First-principles data

According to PBEsol on HSE06 geometries, Mg on Al's site next to Si on Al's site in θ-Al2O3 (space group C2/m) (charge -1, spin 1/2, on the Al site with 4 O at a mean 1.77 Å and the Al site with 6 O at a mean 1.93 Å, about C1 symmetry, nucleus: Mg with 6 O at 2.00 to 2.13 Å, part of the defect, 3.36 Å from the atom with the most spin) (remark: this charge is never the stable one) has a ²⁵Mg NQCC of -4.65 MHz and an atomic spin population (Voronoi partitioning) of 0.001 electrons. At the r²SCAN level, Co_Ga in beta-gallia (on the Ga site with 6 O neighbours at a mean 2.00 Å, net spin 0 μB at charge 0 and 1 μB at charge -1, in a metastable form at charge -1) (remark: the spin is unsure; a lower electronic state was found; such energies were too low in their lab check) shows an E_opt (vertical), electron photoionization to the conduction band from charge -1 of 1.33 eV. At the TASK on r²SCAN geometries level, heavily doped GaP (F-43m) with 3.12% substitution of P by Se ([Se] = 7.7×10²⁰ cm⁻³) (periodic array of neutral dopants, at the undoped r2SCAN lattice, no spin-orbit coupling) (remark: not checked against measurements) shows a free-electron-to-donor ratio n/N_D of 1. According to r²SCAN molecular dynamics, one impact of a neutral 50 eV Ar atom on α-cristobalite SiO2(101) with 4.9 single silanols per nm², after adding 4.9 HCl per nm² (incident along the normal, aimed at a point 0.1 Å from the highest Si atom, on a line that passes 1.42 Å from Cl 2.3 Å above the top and 0.07 Å from H 0.8 Å above the top, slab at 0 K) (remark: one trajectory, not a mean) has a kinetic energy of all atoms neither sputtered nor reflected at the end of the run (502 fs) of 7.65 eV, a potential-energy increase ΔE_p in the final frame, at 502 fs of 9.47 eV and a time-integrated power lost through damping to the surrounding solid at the end of the 502 fs trajectory of 27.81 eV. At the r²SCAN+rVV10 level, a freestanding (-111)-oriented monoclinic ZrO₂ (P21/c) thin film with a thickness of 6 cation layers (with 2 H2O taken up on each face, doped with 1 Ge for Zr per 44 Å² cell, dopants in the middle layers) (remark: not checked against measurements; sensitive to the arrangement of H; the k-mesh can miss a band edge) shows a two-surface average ionization energy (IE) of 6.54 eV, a mean of the top- and bottom-surface EAs of 2.50 eV and a calculated electronic band gap (counting any surface states) of 4.04 eV. At the PBE0-D4//rev-vdW-DF2 level, solid Fe(C14H14O2) (C14H14O2 has SMILES c1cc2[c-](c1)COCc1ccc[c-]1COC2) (molecular crystal, space group P21/c, 8 formula units per primitive cell) (remark: the same calculation in rev-vdW-DF2 missed its lab check on differences between like compounds) shows an electronic sublimation energy (no vibrational corrections) of 95.3 kJ mol⁻¹, a Δ_subH at 298 K (approximated by static Δ_subE − 2RT) of 90.3 kJ mol⁻¹ and a dispersion component (D4) of the static energy of sublimation of 103.0 kJ mol⁻¹. According to transition-state theory on RPBE//r²SCAN+rVV10, the ligand transfer F* + Ga(NMe2)3 → NMe2* + GaF(NMe2)2, which hands NMe2 to a top Al atom (originally bonded to 4 F and 2 O) on amorphous AlOF (1.39 nm² cell) (remark: r2SCAN+rVV10 missed its lab check on barriers; a higher saddle may lie on the way; a lower path may exist; one site of one small amorphous model; the barrier may be largely the molecule's release from another site; the starting site has a lower form) has a log10 of the first-order rate constant in s⁻¹ for reaction of the adsorbed reactant at 150 °C of -25.3, a log10 of the first-order rate constant in s⁻¹ for reaction of the adsorbed reactant at 250 °C of -18.3 and a log10 of the first-order rate constant in s⁻¹ for reaction of the adsorbed reactant at 350 °C of -13.5. According to HSE06 on r²SCAN geometries, the metal atom (of those within 4 Å) whose 1s level changes most at interstitial H (charge +1) in amorphous oxide with a metal composition of In:Ga:Zn = 2:2:1 (remark: such values missed their lab check; a learned potential made the glass; some sites include a lasting rearrangement of the glass) has an average absolute value of e²qQ/h (C_Q) for ⁶⁷Zn at 11 such sites occupied by zinc of 24.8 MHz, a lower end of the range of ⁶⁷Zn C_Q magnitudes across 11 sites occupied by zinc of 13.1 MHz, a maximum magnitude of the ⁶⁷Zn quadrupolar coupling constant C_Q over 11 sites where that atom is Zn of 34.9 MHz and a ⁶⁷Zn C_Q magnitude std. dev. (1σ, 11 Zn sites) of 6.7 MHz. According to LAK on r²SCAN geometries, an O atom (bonded to 1 In and 2 Ga; to 1 In and 3 Ga without the defect; 2.12 Å from the defect) at an O vacancy (charge +2; the missing O was bonded to 2 In and 1 Ga; nearest metals In at 1.9 Å, In at 2.3 Å, Ga at 2.6 Å, Ga at 3.1 Å and In at 3.2 Å) in a-In-Ga-O (cation ratio In:Ga = 1:1) (remark: such values missed their lab check; a learned potential made the glass) has an electric quadrupole coupling constant C_Q of the O-17 nucleus of 4.97 MHz. At the r²SCAN-D4//ωB97X-D3(BJ) level, the post-reaction complex of the ligand exchange Hf(CH₃O)₄ + SiH₂Cl₂ → Hf(CH₃O)₃Cl + SiH₂ClOCH₃ in the gas phase (singlet) (remark: not checked against measurements) shows a 298 K enthalpy referenced to the isolated reactants of -127.1 kJ mol⁻¹. According to ωB97M-V//ωB97X-D3(BJ), the gas-phase protolysis Mo((CH3)3CN)2(N(CH3)2)2 + CH3OH → Mo((CH3)3CN)2(N(CH3)2)(CH3O) + HN(CH3)2 has an Eckart tunnelling factor κ at 100 °C for the highest TS of 1.3, an Eckart tunnelling factor κ at 200 °C for the highest TS of 1.2, an Eckart tunnelling factor κ at 300 °C for the highest TS of 1.1 and an Eckart tunnelling factor κ at 400 °C for the highest TS of 1.1. According to rev-vdW-DF2, AlH3(N(CH3)3) adsorbed on Al/Sc-terminated Al3Sc(111) precovered with 7.7 Br per nm² (1.16 nm² cell) (remark: a rough estimate, and no saddle; the path's top lies elsewhere) has an energy for the molecule to squeeze through the adlayer, with the gas-phase molecule as zero of 0.33 eV.